{"formula": "monoclinic hafnia", "case": "W dopant on a Hf site, charge -2, spin 1, about C1 symmetry, nucleus: O with 3 Hf at 2.14 to 2.20 Å and 1 W at 2.36 Å, 2.36 Å from the atom with the most spin", "xc": "r2SCAN on HSE06 geometries", "remark": "this charge is never the stable one; in a test radical the isotropic part was over 25% off the all-electron value", "isotropic hyperfine parameter a for ¹⁷O [MHz]": -10.5, "electron–nuclear dipolar coupling constant T for ¹⁷O (A∥ = A_iso + 2T) [MHz]": -1.54}
{"formula": "alpha-quartz silicon dioxide", "case": "F–Al defect pair (F_O–Al_Si), charge +1, spin 1/2, about C1 symmetry, nucleus: O with 2 Si at 1.60 to 1.63 Å, 2.53 Å from the atom with the most spin", "xc": "r2SCAN on HSE06 geometries", "remark": "HSE06, which gave the structure, may spread the hole too far; in a test radical the isotropic part was over 25% off the all-electron value", "isotropic hyperfine parameter a for ¹⁷O [MHz]": -13.1, "electron–nuclear dipolar coupling constant T for ¹⁷O (A∥ = A_iso + 2T) [MHz]": -15.8}